Simulation summary

Sr2AlNbO6 (#123), +1.5% uniaxial strain parallel to [100]
functional: DFT-PBEsol
remark: doubtful
harmonic mean of the directional hole effective masses: 1.246 m₀

CdZnS2 (P3m1)
functional: DFT-PBEsol
theoretical smallest direct gap: 1.228 eV

InSc3N4 (P-6m2)
functional: DFT-PBEsol
remark: without LO-TO splitting
ω_max(Γ): 595 cm⁻¹

CsCl-type TiRu
functional: DFT-PBE
density of states within about 0.2 eV of the Fermi energy: 0.272 states/eV per atom
⟨v_F⟩: 6.329 10⁵ m/s
ħω_p (directional average): 4.713 eV
directionally averaged resistivity–mean free path product: 15.56 10⁻¹⁶ Ω m²

Pt3AgCuIn (#187), external pressure of 2.5 GPa
functional: DFT-PBEsol
atomic volume: 15.4 Å^3/atom

CrFePtPd (Pmm2)
functional: DFT (LDA)
density of states within about 0.4 eV of the Fermi energy: 1.009 states/eV per atom
largest local spin magnetic moment μ_spin: 2.741 μB

Nb2TiVSe8 (#12), +1.5% isotropic strain within the (001) plane
functional: DFT-PBEsol
density of states within about 0.4 eV of the Fermi energy: 0.597 states/eV per atom
DOS spin polarization near E_F: 29.80 %
largest local spin magnetic moment μ_spin: 1.408 μB
strain energy: 3.358 meV per atom
direction-averaged in-plane stress σ_ip (positive for tension): 1.850 GPa

Sc2AgCuCl8 (#81)
functional: DFT-PBEsol
atomic volume: 27.6 Å^3/atom

LiNbO2S (Cc)
functional: DFT-PBEsol
theoretical smallest direct gap: 0.921 eV

LaYO3 (P3m1)
functional: DFT-PBE
atomic volume: 15.3 Å^3/atom

monoclinic HfO2, -2.25% (001) biaxial strain, out-of-plane dimension fixed
functional: DFT-r2SCAN
effective mass of electrons: 1.18 m₀

Sr2Pb2O3S (Fmm2), +1.6% biaxial strain in the (001) plane, other dimensions held
functional: rev-vdW-DF2
strain energy: 3.873 meV per atom
direction-averaged in-plane stress σ_ip (positive for tension): 1.981 GPa

AuInSe2 (P3m1)
functional: DFT-PBE
atomic volume: 29.6 Å^3/atom

ordered Ta0.5Nb0.5S2, 2D sheet
functional: BLYP
theoretical E_gap: 0.00 eV

Te4Se5 (#1)
functional: DFT-PBEsol
length of lattice vector a: 6.880 Å
lattice parameter b: 6.882 Å
c: 6.884 Å
density: 6.057 g cm⁻³
avg. NN distance r_NN: 2.606 Å
shortest bond length from Te to its first coordination sphere: 2.658 Å

ordered Ge0.5Si0.5O2 (#173), external pressure of 12 GPa
functional: WC
effective mass of electrons: 0.52 m₀